First-principles data

monoclinic hafnia, (S_{O} + Cu_{i}) complex, charge +2, spin 1/2, on the O site with 3 Hf at a mean 2.08 Å, about C1 symmetry, nucleus: O with 1 Cu at 1.95 Å and 3 Hf at 2.14 to 2.18 Å, 1.95 Å from the atom with the most spin by HSE06 -> net p-electron spin within the atom's projector augmented-wave sphere 0.074 electrons
an extra Sb atom in amorphous Ru70Ta30, relaxed from the largest voids, mean over sites by PBEsol on r2SCAN geometries (remark: not checked against measurements; a learned potential made the glass) -> insertion energy relative to bulk Sb 0.22 eV
hexagonal lanthana, (Al_{La} + H_{i}) complex, charge 0, spin 1/2, about C1 symmetry, nucleus: La with 7 O at 2.33 to 2.75 Å, 3.86 Å from the atom with the most spin by HSE06 (remark: this charge is never the stable one; the cell is far too small for this state; the isotropic part lacks core polarization) -> smallest-magnitude principal value of the HFC tensor A(¹³⁹La) 22.4 MHz, intermediate-magnitude principal value of the HFC tensor A(¹³⁹La) 23.4 MHz, ¹³⁹La A-tensor principal component (largest in magnitude) 23.6 MHz
additional Cl atom in a-Ru37Ta37N26, in one cell, at the highest saddle of the easiest endless path, with nearby atoms Ru 2.23, Ru 2.26, Ta 2.37, Ta 2.40, Ru 2.48, Ta 2.90 Å away by r2SCAN (remark: a learned potential made the glass; no mode is imaginary here, as the unstable one also moves the host) -> lowest of the three Cl vibrational frequencies with host atoms fixed 264 1/cm, Cl vibrational frequency (host atoms fixed, middle of three modes) 311 1/cm, frequency of the highest of three localized Cl vibrations with the host held fixed 403 1/cm